Computed values

When the (001) surface of MoNi2 (Cmcm, #63) (8.3 Å film) is calculated with GGA-PBEsol, the density of states within about 0.2 eV of the Fermi energy is 0.938 states/eV per atom.
When Sb substituting for Se (next to 4 Cd) in MgCd4Se5 (I-4) (1 in 15) is calculated with r²SCAN, the lattice constant a is 9.751 angstrom, the c lattice constant is 6.036 angstrom, the average bond length at the dopant site (4 nearest neighbors) is 2.786 angstrom and the atomic volume change ΔΩ/Ω0 is 1.408 %.
When the (110) surface of HC2N3 (Cmc21, #36) (11.6 Å film) is calculated with HSE, the theoretical lowest direct bandgap is 4.795 eV.
We ran GGA-PBEsol on Mg2MnPd3 (P-3m1, #164) (remark: not the ground state) and found that its lattice constant a is 4.401 angstrom and its c lattice constant is 10.78 angstrom.